Simulation summary

crystal; space group; system; theory; remark; result
triclinic Ag₂CdZn₃Ga₂S₈; P1, triclinic; -; r²SCANh; -; "computed smallest direct gap 2.67 eV; bandgap calculated with spin–orbit coupling (SOC) 2.66 eV; density 4.50 g/cc; energy above the convex hull of competing phases 8 meV/atom"
monoclinic Ag₁₆Sn₇MoSe₁₆S₈; Pm, monoclinic; -; r²SCAN+rVV10; the magnetic order is undecided; total magnetic moment per atom 0.0 μ_B/atom
orthorhombic Mo₃FeB₃; Cmcm, orthorhombic; -; r²SCAN; -; mean atomic volume 10 Å^3/atom
WCd7Zn8Sn16Sb32; P-4; -; r²SCAN+rVV10; -; "shear elastic modulus 23 GPa; Young's modulus of elasticity 59 GPa"
orthorhombic Ni₁₃Zn₃; Amm2, orthorhombic; -; r²SCAN; -; enthalpy of formation -0.1 eV atom⁻¹
monoclinic BaMn₂O₄; P2₁/m, monoclinic; -; r²SCAN+rVV10; -; "shear elastic modulus 41 GPa; Young's modulus of elasticity 109 GPa"
Sc2FeAl8; P4/mmm; -; r²SCAN; -; mean atomic volume 17 Å^3/atom
monoclinic Bi₁₂CoIn₃O₂₈ (301̄); C2, monoclinic; non-spin-polarized; r²SCAN; -; ionization potential 5.9 eV